Computed values

| Formula | Symmetry | System | Method | Remark | Result |
|---|---|---|---|---|---|
| Cu2HgGeSeS3 | Cm | - | hybrid DFT (HSE06) | - | calculated minimum direct band gap 0.94 eV; calculated electronic band gap Eg with SOC included 0.94 eV |
| La2Si | I4/mcm | (101) surface | DFT (r2SCAN) | - | workfunction 2.43 eV |
| trigonal As2 Hg1 Na2 Ra3 S2 | P-3m1 | - | r²SCANh | - | calculated minimum direct band gap 1.91 eV; calculated electronic band gap Eg with SOC included 1.63 eV; D_calc 5.62 g/cm^3 |
| monoclinic Nb1 O4 Ta1 | P21 | - | G0W0@r²SCAN (with r²SCAN's spin-orbit coupling added) | - | calculated Eg^dir (G0W0+SOC) 1.06 eV; calculated G0W0+SOC direct–fundamental gap difference 0.00 eV |
| cubic La1 Li3 N2 | Ia-3 | - | hybrid DFT (HSE06) | - | calculated bandgap energy 2.61 eV |
| RaHo2Th(OH)12 | P-6 | - | hybrid DFT (HSE06) | 4f levels left out | calculated bandgap energy 5.39 eV |
| (10-10)-oriented hexagonal B1 Fe6 Sn2 surface | P-62m | - | DFT (r2SCAN) | - | γ_surf 1.04 J m-2 |
| hexagonal As3 Ge1 Na1 Si2 | P63/m | - | hybrid DFT (HSE06) | - | calculated minimum direct band gap 1.75 eV |
| monoclinic C41 Si39 | Cm | - | hybrid DFT (HSE06) | - | mean atomic volume 10.2 Å³/atom |
| ScB3C3 | P-62m | - | DFT (r2SCAN) | - | E_form -0.36 eV per atom |
| Pb2Mn3O8 | R-3m | - | r²SCAN+U+rVV10 | - | net magnetization 0.69 μB/atom |
| tetragonal K1 N4 Sr1 Ta1 Ti1 | P4/nmm | - | DFT (r2SCAN) | - | shear modulus G 49 GPa; Young's modulus E 126 GPa |
| trigonal Li1 Na1 Te2 Zn1 | P3m1 | - | hybrid DFT (HSE06) | - | calculated minimum direct band gap 1.78 eV; calculated electronic band gap Eg with SOC included 1.49 eV |
| monoclinic O6 V3 Y1 | C2/m | - | DFT (r2SCAN) | - | net magnetization 0.00 μB/atom |
| (001)-oriented orthorhombic Cu2 Ni1 Ti1 surface | Pmmn | no spin | DFT (r2SCAN) | - | γ_surf 2.02 J m-2 |
| orthorhombic Hf1 Lu1 O6 Ta1 | P212121 | - | HSEsol | - | calculated bandgap energy 5.77 eV |
| tetragonal Ag1 Ba2 Ga1 O4 | P4/mmm | - | hybrid DFT (HSE06) | - | calculated minimum direct band gap 3.06 eV; calculated electronic band gap Eg with SOC included 2.67 eV |
| Ba5Ge2N6 | C2/c | (11-1) surface | r²SCAN+rVV10 | - | γ_surf 0.72 J m-2 |
| ScCr6Te8 | P-3m1 | - | r²SCAN+rVV10 | - | D_calc 6.20 g/cm^3; energy above the lowest-energy combination of other phases 26 meV per atom; E_coh 3.68 eV per atom; total DOS at the Fermi energy 0.21 per eV per atom |
| orthorhombic Hf1 Mg2 O6 V2 | Pnma | - | r²SCAN+U | - | E_form -2.87 eV per atom |
| wurtzite boron nitride | - | C atom occupying a N lattice site (C_N) | r²SCAN+rVV10, against HSE06's band edges | - | donor transition level below the conduction band minimum 6.47 eV; defect acceptor level above the valence band edge 1.18 eV; depth of the deepest C level 1.18 eV |
| HfTiO4 | I-4m2 | - | DFT (r2SCAN) | - | calculated minimum direct band gap 2.58 eV |
| trigonal B14 Cd1 Sb1 Ti8 | P-3m1 | - | DFT (r2SCAN) | - | net magnetization 0.00 μB/atom |
| CaYAl | P63/mmc | - | DFT (r2SCAN) | - | E_form -0.28 eV per atom |